DFT results

Formula; System; Functional; Remark; Result
TiN (100), bare; "reaction Mo(cht)(CO)3 → Mo(cht)(CO)2* + CO* (Mo(cht)(CO)3 = tricarbonyl(cycloheptatriene)molybdenum) at a full inhibitor layer of acetic acid (bound by AcOH → C2H3O2* + ½ H2; 5.6 per nm²), less one molecule per cell,, surface cell area 1.78 nm², p = 10 Pa"; transition-state theory on r2SCAN+rVV10; "not checked against measurements; a higher saddle may lie on the way; from a constrained structure, not a true saddle; the product can fall back, so it assumes a further step that takes 1 s; with estimated vibrations"; "log10 of the net rate per site in s⁻¹, ignoring competing reactions (150 °C) -11.8; log10 of the net rate per site in s⁻¹, ignoring competing reactions (250 °C) -12.5; log10 of the net rate per site in s⁻¹, ignoring competing reactions (350 °C) -12.9"
methylated a-SiO₂ representing SiOCH, with surface densities of 2.8 nm⁻² for Si-CH₃ and 1.4 nm⁻² for OH; "reaction O-H* + Ru(EtCp)(NC4H4) → O-Ru(EtCp)* + pyrrole (Ru(EtCp)(NC4H4) = (ethylcyclopentadienyl)(pyrrolyl)ruthenium) at a full inhibitor layer of (dimethylamino)trimethylsilane (bound by SiMe3(NMe2) + H* → SiC3H9* + C2H7N; 0.7 per nm²), surface cell area 1.45 nm², p = 10 Pa"; transition-state theory on r2SCAN+rVV10; "not checked against measurements; from a constrained structure, not a true saddle; one patch of a glass that a learned potential made; the slab may have a lower form; the true top may be higher; with estimated vibrations"; "log10 of the net rate per site in s⁻¹, ignoring competing reactions (150 °C) -14.5; log10 of the net rate per site in s⁻¹, ignoring competing reactions (250 °C) -11.1; log10 of the net rate per site in s⁻¹, ignoring competing reactions (350 °C) -8.8"
bare Mo(110); "reaction [C4H7O]* + HfCl4 → Cl* + [C4H7O]HfCl3* at a full inhibitor layer of butanal (bound by butanal → C4H7O* + ½ H2; 5.9 per nm²), 1.54 nm² cell, gas at 10 Pa"; transition-state theory on r2SCAN+rVV10; "not checked against measurements; a higher saddle may lie on the way; an unconfirmed saddle; the product can fall back, so it assumes a further step that takes 1 s; with estimated vibrations"; "log10 of the net rate per site in s⁻¹, ignoring competing reactions (150 °C) -16.9; log10 of the net rate per site in s⁻¹, ignoring competing reactions (250 °C) -16.0; log10 of the net rate per site in s⁻¹, ignoring competing reactions (350 °C) -15.6"
bare W(110) surface; "reaction HfCp(NMe2)3 → Hf(C5H5)(NMe2)2* + NMe2* (HfCp(NMe2)3 = (cyclopentadienyl)tris(dimethylamido)hafnium) at a full inhibitor layer of acetic acid (bound by AcOH → C2H3O2* + ½ H2; 7.4 per nm²), surface cell area 1.48 nm², p = 10 Pa"; transition-state theory on rev-vdW-DF2//r2SCAN+rVV10; "not checked against measurements; from a constrained structure, not a true saddle; the final products' energy is unknown; the inhibitors move aside, over an unknown barrier; with estimated vibrations"; "log10 of the net rate per site in s⁻¹, ignoring competing reactions (150 °C) -95.8; log10 of the net rate per site in s⁻¹, ignoring competing reactions (250 °C) -78.9; log10 of the net rate per site in s⁻¹, ignoring competing reactions (350 °C) -67.3"
a-Al₂O₃ (7.2 OH/nm²); "reaction C4H12NOSi* + H2O → C4H13NOSi + OH* at a full inhibitor layer of bis(dimethylamino)dimethylsilane (bound by SiMe2(NMe2)2 + H* → SiC4H12N* + C2H7N; 1.8 per nm²), surface cell area 1.11 nm², p = 10 Pa"; transition-state theory on ωB97M-V//r2SCAN+rVV10; "r2SCAN+rVV10 missed its lab check on layers' densities and losses; one patch of a glass that a learned potential made; the slab has a lower form"; "log10 of the net rate per site in s⁻¹, ignoring competing reactions (150 °C) -4.9; log10 of the net rate per site in s⁻¹, ignoring competing reactions (250 °C) -3.5; log10 of the net rate per site in s⁻¹, ignoring competing reactions (350 °C) -2.8; log10 of the net rate per site in s⁻¹, ignoring competing reactions (450 °C) -2.3"
a-HfO₂ (6.7 OH/nm²); "reaction O-[C3H9Si]* + Hf(MeCp)2Me2 → O-Hf(MeCp)2Me* + [C3H9Si]Me (Hf(MeCp)2Me2 = dimethylbis(methylcyclopentadienyl)hafnium) at a full inhibitor layer of (dimethylamino)trimethylsilane (bound by SiMe3(NMe2) + H* → SiC3H9* + C2H7N; 2.5 per nm²), surface cell area 1.19 nm², p = 10 Pa"; transition-state theory on HSE06-D3(BJ)//r2SCAN+rVV10; "not checked against measurements; from a constrained structure, not a true saddle; one patch of a glass that a learned potential made; the final products' energy is unknown; with estimated vibrations"; "log10 of the net rate per site in s⁻¹, ignoring competing reactions (150 °C) -39.1; log10 of the net rate per site in s⁻¹, ignoring competing reactions (250 °C) -32.3; log10 of the net rate per site in s⁻¹, ignoring competing reactions (350 °C) -27.6"
a-Si₃N₄ with 4.3 NH₂/nm² and 4.3 NH/nm²; "reaction [C5HF6O2]* + Mo(CO)6 → [C5HF6O2]Mo(CO)5* + CO at a full inhibitor layer of hexafluoroacetylacetone (enol) (bound by Hhfac + NH2* → C5HO2F6* + NH3; 1.7 per nm²), less one molecule per cell,, surface cell area 1.16 nm², p = 10 Pa"; transition-state theory on rev-vdW-DF2//r2SCAN+rVV10; "not checked against measurements; its edge-sharing tetrahedra may be unusually reactive; one patch of a glass that a learned potential made; the slab has a lower form; with estimated vibrations"; "log10 of the net rate per site in s⁻¹, ignoring competing reactions (150 °C) -11.7; log10 of the net rate per site in s⁻¹, ignoring competing reactions (250 °C) -9.4; log10 of the net rate per site in s⁻¹, ignoring competing reactions (350 °C) -7.8"
bare Ru(0001) surface; "reaction HfCp(NMe2)3 → Hf(C5H5)(NMe2)2* + NMe2* (HfCp(NMe2)3 = (cyclopentadienyl)tris(dimethylamido)hafnium) at a full inhibitor layer of methanesulfonic acid (bound by MeSO3H → CH3SO3* + ½ H2; 5.7 per nm²), less one molecule per cell,, surface cell area 1.57 nm², p = 10 Pa"; transition-state theory on rev-vdW-DF2//r2SCAN+rVV10; "not checked against measurements; a structure isn't fully relaxed; from a constrained structure, not a true saddle; the final products' energy is unknown; the inhibitors move aside, over an unknown barrier; with estimated vibrations"; "log10 of the net rate per site in s⁻¹, ignoring competing reactions (150 °C) -48.9; log10 of the net rate per site in s⁻¹, ignoring competing reactions (250 °C) -40.9; log10 of the net rate per site in s⁻¹, ignoring competing reactions (350 °C) -35.4"